{"formula": "W2RuAg", "sg": "P4/mmm", "xc": "HSEsol", "near-Fermi-level density of states (DOS, window half-width ≈ 0.4 eV) [states/eV per atom]": 0.432}
{"formula": "orthorhombic WHfS4", "sg": "Cmm2", "xc": "rev-vdW-DF2", "near-Fermi-level density of states (DOS, window half-width ≈ 0.4 eV) [states/eV per atom]": 0.548}
{"formula": "cubic Sc2IrCo", "sg": "Fm-3m", "xc": "DFT (PBEsol)", "near-Fermi-level density of states (DOS, window half-width ≈ 0.4 eV) [states/eV per atom]": 0.403, "spin polarization ratio near the Fermi energy [%]": 14.73, "maximum atom-resolved spin moment [μ_B]": 0.411}
{"formula": "rhombohedral Mg4PdPtCu6", "sg": "R-3m", "case": "SL with (m, n) = (2, 2)", "xc": "vdW-DF2", "near-Fermi-level density of states (DOS, window half-width ≈ 0.4 eV) [states/eV per atom]": 0.311}
{"formula": "Nb2V2CrMoAl2", "sg": "Pmn21", "case": "2 + 2 superlattice", "xc": "r2SCAN meta-GGA", "remark": "doubtful: the average over energy may be far from the value at the Fermi level itself, and can even change the other way", "near-Fermi-level density of states (DOS, window half-width ≈ 0.4 eV) [states/eV per atom]": 1.046}
{"formula": "cubic TiCr2", "sg": "Fd-3m", "xc": "MS-B86bl", "near-Fermi-level density of states (DOS, window half-width ≈ 0.4 eV) [states/eV per atom]": 0.635}
{"formula": "tetragonal AuAg2S2", "sg": "I4/mmm", "xc": "WC", "near-Fermi-level density of states (DOS, window half-width ≈ 0.4 eV) [states/eV per atom]": 0.203}
{"formula": "Pt2Si", "sg": "I4/mmm", "xc": "AM05", "near-Fermi-level density of states (DOS, window half-width ≈ 0.4 eV) [states/eV per atom]": 0.270}
{"formula": "tetragonal CrHfC2", "sg": "I41/amd", "xc": "HSE06 hybrid DFT", "near-Fermi-level density of states (DOS, window half-width ≈ 0.4 eV) [states/eV per atom]": 0.167, "spin polarization ratio near the Fermi energy [%]": 47.39, "maximum atom-resolved spin moment [μ_B]": 2.172}
{"formula": "monoclinic PdCuTe4", "sg": "P2/m", "xc": "optB88-vdW", "near-Fermi-level density of states (DOS, window half-width ≈ 0.4 eV) [states/eV per atom]": 0.531}
{"formula": "orthorhombic La2Ce2Au3Ga", "sg": "Pmm2", "case": "SL with (m, n) = (1, 1)", "xc": "DFT (PBEsol)", "remark": "doubtful", "near-Fermi-level density of states (DOS, window half-width ≈ 0.4 eV) [states/eV per atom]": 2.574, "spin polarization ratio near the Fermi energy [%]": 47.87}
{"formula": "TaSeS", "sg": "R3m", "case": "4 + 4 superlattice", "xc": "DFT-LDA", "near-Fermi-level density of states (DOS, window half-width ≈ 0.4 eV) [states/eV per atom]": 0.655}
{"formula": "BaAg2Ga", "sg": "R-3m", "xc": "r2SCAN meta-GGA", "near-Fermi-level density of states (DOS, window half-width ≈ 0.4 eV) [states/eV per atom]": 0.515}
{"formula": "orthorhombic BaSrAu3Al4As", "sg": "Pmm2", "case": "SL with (m, n) = (1, 1)", "xc": "r²SCAN+rVV10", "near-Fermi-level density of states (DOS, window half-width ≈ 0.4 eV) [states/eV per atom]": 0.444}
{"formula": "cubic UNi4Sn", "sg": "F-43m", "xc": "OFR2", "near-Fermi-level density of states (DOS, window half-width ≈ 0.4 eV) [states/eV per atom]": 1.829}
{"formula": "cubic ZrTl6", "sg": "Fm-3m", "xc": "HSE06 hybrid DFT", "near-Fermi-level density of states (DOS, window half-width ≈ 0.4 eV) [states/eV per atom]": 0.472}
{"formula": "orthorhombic LaYNi2Au", "sg": "Amm2", "case": "SL with (m, n) = (1, 1)", "xc": "r2SCAN meta-GGA", "near-Fermi-level density of states (DOS, window half-width ≈ 0.4 eV) [states/eV per atom]": 0.722}
{"formula": "δ-AuSn", "sg": "P63/mmc", "xc": "HSE06 hybrid DFT", "near-Fermi-level density of states (DOS, window half-width ≈ 0.4 eV) [states/eV per atom]": 0.299}
{"formula": "hexagonal CaAuBi", "sg": "P63mc", "xc": "optB86b-vdW", "near-Fermi-level density of states (DOS, window half-width ≈ 0.4 eV) [states/eV per atom]": 0.263}
{"formula": "tetragonal Cs2Cd2SbBi", "sg": "P4mm", "xc": "LAK", "remark": "doubtful: the k-mesh, or the interpolation on it, may be too coarse", "near-Fermi-level density of states (DOS, window half-width ≈ 0.4 eV) [states/eV per atom]": 0.109}
{"formula": "orthorhombic VMnCr", "sg": "Cmmm", "case": "SL with (m, n) = (1, 1)", "xc": "TM", "near-Fermi-level density of states (DOS, window half-width ≈ 0.4 eV) [states/eV per atom]": 0.826}
{"formula": "cubic WCo4Pt", "sg": "F-43m", "xc": "HISS", "near-Fermi-level density of states (DOS, window half-width ≈ 0.4 eV) [states/eV per atom]": 0.479, "spin polarization ratio near the Fermi energy [%]": -31.95, "maximum atom-resolved spin moment [μ_B]": 1.992}
{"formula": "monoclinic Hf2ZrTiN2", "sg": "P2/m", "case": "SL with (m, n) = (2, 2)", "xc": "r2SCAN meta-GGA", "near-Fermi-level density of states (DOS, window half-width ≈ 0.4 eV) [states/eV per atom]": 0.689}
{"formula": "Pd4Si", "sg": "Cmmm", "xc": "WC", "near-Fermi-level density of states (DOS, window half-width ≈ 0.4 eV) [states/eV per atom]": 0.485}
{"formula": "tetragonal SrMgCoGa2", "sg": "P4/mmm", "xc": "WC", "near-Fermi-level density of states (DOS, window half-width ≈ 0.4 eV) [states/eV per atom]": 0.590}
{"formula": "orthorhombic Ta2Mo3W3", "sg": "Pmmn", "case": "SL with (m, n) = (2, 2)", "xc": "DFT (PBEsol)", "near-Fermi-level density of states (DOS, window half-width ≈ 0.4 eV) [states/eV per atom]": 0.441, "Hill shear modulus [GPa]": 124.8, "VRH Young's modulus [GPa]": 325.9, "VRH Poisson's ratio": 0.305, "longitudinal wave speed cL in a polycrystal [km s⁻¹]": 5.337, "vt (polycrystal) [km s⁻¹]": 2.825}
{"formula": "hexagonal Ti10VCr", "sg": "P-62m", "case": "SL with (m, n) = (1, 1)", "xc": "r2SCAN meta-GGA", "near-Fermi-level density of states (DOS, window half-width ≈ 0.4 eV) [states/eV per atom]": 1.225, "spin polarization ratio near the Fermi energy [%]": 15.38, "maximum atom-resolved spin moment [μ_B]": 3.325}
{"formula": "AgPtCu2", "sg": "P2/m", "case": "3 + 3 superlattice", "xc": "DFT (PBEsol)", "near-Fermi-level density of states (DOS, window half-width ≈ 0.4 eV) [states/eV per atom]": 0.355}
{"formula": "monoclinic HfTiSe3", "sg": "P21/m", "xc": "DFT-LDA", "near-Fermi-level density of states (DOS, window half-width ≈ 0.4 eV) [states/eV per atom]": 0.604}
{"formula": "rhombohedral Ca4Zn2Al", "sg": "R-3m", "xc": "HISS", "near-Fermi-level density of states (DOS, window half-width ≈ 0.4 eV) [states/eV per atom]": 0.548}
{"formula": "tetragonal TiMnCo4Sn2", "sg": "P4/nmm", "case": "SL with (m, n) = (2, 2)", "xc": "SOGGA", "near-Fermi-level density of states (DOS, window half-width ≈ 0.4 eV) [states/eV per atom]": 0.490, "spin polarization ratio near the Fermi energy [%]": 27.36, "maximum atom-resolved spin moment [μ_B]": 3.244}
{"formula": "orthorhombic Ta2Nb2Mn3Fe", "sg": "Pmm2", "case": "SL with (m, n) = (2, 2)", "xc": "r2SCAN meta-GGA", "near-Fermi-level density of states (DOS, window half-width ≈ 0.4 eV) [states/eV per atom]": 0.487, "spin polarization ratio near the Fermi energy [%]": 34.87, "maximum atom-resolved spin moment [μ_B]": 1.560}